PBEsol+SOC gives a substitutional Sn impurity at the Ge site (next to 3 Ir) in PdIrMg4Ge2 (P-6m2) (25% Sn-doped) a density of states within about 0.4 eV of the Fermi level of 0.216 states/eV per atom.

DFT (PBEsol) predicts that a substitutional La impurity at the Nb site in L12 Ru3Nb (1 in every 8 substituted) has a density of states within about 0.4 eV of the Fermi level of 1.132 states/eV per atom.

DFT (PBEsol) predicts that Ge substituting for Al (site 4 of 4) in CaMg3Al8 (P3m1) (1 in 24) has a density of states within about 0.4 eV of the Fermi level of 0.429 states/eV per atom.

DFT (PBEsol) gives ZrPtPd4 (F-43m) a density of states within about 0.4 eV of the Fermi level of 0.664 states/eV per atom, a shear modulus (Hill average) of 80.81 GPa, a Young's modulus (Hill average) of 214.2 GPa, an elastic constant C11 of 299.9 GPa, an elastic constant C12 of 157.1 GPa and an elastic constant C44 of 87.77 GPa.

AM05 predicts that the neutral In vacancy (10-fold site) in In2AgAu6Sb (Cm) (cell size N_atoms = 30) has a density of states within about 0.4 eV of the Fermi level of 0.316 states/eV per atom.

DFT-LDA gives a neutral Cu-on-As antisite (4-fold site) in Ca3Cu2Ni2As4 (P-3m1) (33-atom cell) a density of states within about 0.4 eV of the Fermi level of 0.404 states/eV per atom.

HSE06 hybrid DFT predicts that AlPtNi (Pnma) has a density of states within about 0.4 eV of the Fermi level of 0.327 states/eV per atom, a highest zone-centre vibration of the computed cell of 342.8 cm⁻¹ and an energy of mixing from Pt2Al and Ni2Al in the Pnma structure of -33.96 meV/atom.

OFR2 predicts that Hf substituting for Zr (site 3 of 3) in ScZr5Ru4 (P4/mmm) (1 in 20) has a density of states within about 0.4 eV of the Fermi level of 0.765 states/eV per atom.

HISS predicts that a substitutional Pt impurity at the Ag site in Cu6Ag (I4/mmm) (1 in every 5 substituted) has a density of states within about 0.4 eV of the Fermi level of 0.205 states/eV per atom.

HSE06 hybrid DFT predicts that AlPtCaSr (R3m) has a density of states within about 0.4 eV of the Fermi level of 0.632 states/eV per atom.

r2SCAN-L predicts that a neutral Ti antisite on the Nb site in Al2Nb2Ti3C3 (R-3m) (cell size N_atoms = 40) has a density of states within about 0.4 eV of the Fermi level of 0.372 states/eV per atom.

HSE06 hybrid DFT gives a substitutional Pd impurity at the Pt site (next to 1 Al, 7 Pt and 4 Zn) in AlZn2Pt5 (Pbam) (1 in every 20 substituted) a density of states within about 0.4 eV of the Fermi level of 0.269 states/eV per atom.

r2SCAN meta-GGA predicts that CuAl2O4 (I41/amd) (remark: doubtful: it relaxed to a cell whose proportions differ from the given one's by over 8%) has a density of states within about 0.4 eV of the Fermi level of 0.137 states/eV per atom, a spin polarisation near the Fermi level of -90.97 % and a largest spin moment on one atom of 0.711 μB.

HISS gives Pb substituting for Sb in PdNiSb (F-43m) (1 in 8) a density of states within about 0.4 eV of the Fermi level of 0.438 states/eV per atom.

r2SCAN+rVV10 gives a substitutional Pt impurity at the Ir site in A15 IrV3 (25% Pt-doped) a density of states within about 0.4 eV of the Fermi level of 0.827 states/eV per atom.

MS0 gives Al2PdTi3 (Cmmm) a density of states within about 0.4 eV of the Fermi level of 0.902 states/eV per atom.